DFT results

Calculations on Zr₈C₃N₅ (Cmm2, no. 35) with PET-OMAD-S (machine-learned potential) yield a Hill shear modulus of 146.6 GPa and a polycrystalline Young's modulus (Hill) of 363.3 GPa.
With PET-OMat-S (machine-learned potential), we obtain for Pb₃CdSe₂Te₂ (R3m, no. 160) a Hill shear modulus of 13.75 GPa, a polycrystalline Young's modulus (Hill) of 37.29 GPa, a C11 of 60.16 GPa, a C12 of 37.24 GPa, a C13 of 34.23 GPa and a C33 of 56.29 GPa.
With MACE-MPA-0 (machine-learned potential), we obtain for Li2ZnGeO4 (C2/m) a Hill shear modulus of 45.83 GPa and a polycrystalline Young's modulus (Hill) of 120.5 GPa.
With PET-MAD-S 1.6 (machine-learned potential), we obtain for ordered Cd₀.₇₅Hg₀.₂₅Te (P4̄3m, no. 215) a Hill shear modulus of 8.12 GPa, a polycrystalline Young's modulus (Hill) of 22.70 GPa, an alloy formation enthalpy from the F4̄3m parent compounds CdTe and HgTe of 1.209 meV atom⁻¹, a Poisson's ratio (Voigt–Reuss–Hill average) of 0.399, a v_L (polycrystal) of 2.794 km s⁻¹ and a transverse sound velocity v_t of the polycrystalline aggregate of 1.147 km s⁻¹.
With rVV10, we obtain for PbGeBr₂I₂ (P2/m, no. 10) a Hill shear modulus of 9.09 GPa, a polycrystalline Young's modulus (Hill) of 23.54 GPa and a Poisson's ratio (Voigt–Reuss–Hill average) of 0.296.
Calculations on Rb₂AgSbI₆ (P4/mmm, no. 123) with PET-MAD-S 1.6 (machine-learned potential) yield a Hill shear modulus of 7.16 GPa, a polycrystalline Young's modulus (Hill) of 18.97 GPa, a C11 of 40.70 GPa, a C12 of 10.93 GPa, a C13 of 9.18 GPa and a C33 of 26.24 GPa.
With PBE, we obtain for In5P4As (I-4m2) a Hill shear modulus of 29.94 GPa, a polycrystalline Young's modulus (Hill) of 76.43 GPa, a C11 of 103.4 GPa, a C12 of 23.73 GPa and a C13 of 43.84 GPa.
With MACE-MPA-0 (machine-learned potential), we obtain for ordered Ba₀.₅Sr₀.₅Hf₀.₅Ti₀.₅O₃ (Pmm2, no. 25) a Hill shear modulus of 83.65 GPa, a polycrystalline Young's modulus (Hill) of 208.4 GPa, a highest zone-center phonon frequency of the computed cell of 753.7 1/cm, a Poisson's ratio (Voigt–Reuss–Hill average) of 0.246, a v_L (polycrystal) of 6.133 km s⁻¹ and a transverse sound velocity v_t of the polycrystalline aggregate of 3.560 km s⁻¹.
Calculations on InB₅N₆ (Cm, no. 8) with MACE-MPA-0 (machine-learned potential) yield a Hill shear modulus of 110.9 GPa, a polycrystalline Young's modulus (Hill) of 276.1 GPa and a highest zone-center phonon frequency of the computed cell of 1107 1/cm.
With SevenNet-0 (machine-learned potential), we obtain for NbSb₃O₁₀ (Cm, no. 8) a Hill shear modulus of 26.34 GPa, a polycrystalline Young's modulus (Hill) of 72.50 GPa, a highest zone-center phonon frequency of the computed cell of 800.6 1/cm, an alloy formation enthalpy from the Cmcm parent compounds Sb₂O₅ and Nb₂O₅ of 11.67 meV atom⁻¹, a Poisson's ratio (Voigt–Reuss–Hill average) of 0.377 and a v_L (polycrystal) of 5.123 km s⁻¹.
With PET-OMat-S (machine-learned potential), we obtain for TiNbSi₄ (Amm2, no. 38) a Hill shear modulus of 88.85 GPa and a polycrystalline Young's modulus (Hill) of 221.0 GPa.
Calculations on Hf2ZrCN2 (I4mm) with SevenNet-0 (machine-learned potential) yield a Hill shear modulus of 115.5 GPa, a polycrystalline Young's modulus (Hill) of 298.4 GPa, a C11 of 388.2 GPa, a C12 of 201.3 GPa, a C13 of 126.0 GPa and a C33 of 469.6 GPa.
With SevenNet-l3i5+D3(BJ) (machine-learned potential), we obtain for RbAlHf₂S₆ (P4/mmm, no. 123) a Hill shear modulus of 31.92 GPa, a polycrystalline Young's modulus (Hill) of 82.78 GPa, a C11 of 117.8 GPa, a C12 of 54.27 GPa, a C13 of 25.79 GPa and a C33 of 163.6 GPa.
Calculations on MoNi (P4/nmm, no. 129) with EAM (force field) (remark: doubtful: it relaxed to a cell whose proportions differ from the given one's by over 8%) yield a Hill shear modulus of 77.27 GPa, a polycrystalline Young's modulus (Hill) of 198.8 GPa, a C11 of 253.2 GPa, a C12 of 123.2 GPa, a C13 of 117.0 GPa and a C33 of 191.4 GPa.
Calculations on Cr2Ti2HfZrN6 (C2) with MACE-MPA-0 (machine-learned potential) yield a Hill shear modulus of 94.94 GPa, a polycrystalline Young's modulus (Hill) of 249.0 GPa, a highest zone-center phonon frequency of the computed cell of 589.6 1/cm, an alloy formation enthalpy from the Imm2 parent compounds CrTiZrN₃ and CrTiHfN₃ of -1.164 meV atom⁻¹, a Poisson's ratio (Voigt–Reuss–Hill average) of 0.311 and a v_L (polycrystal) of 6.760 km s⁻¹.
With PET-OMAD-S+D3(BJ) (machine-learned potential), we obtain for ordered Bi₄Te₁.₅Se₁.₅ (C2/m, no. 12) a Hill shear modulus of 16.60 GPa and a polycrystalline Young's modulus (Hill) of 44.67 GPa.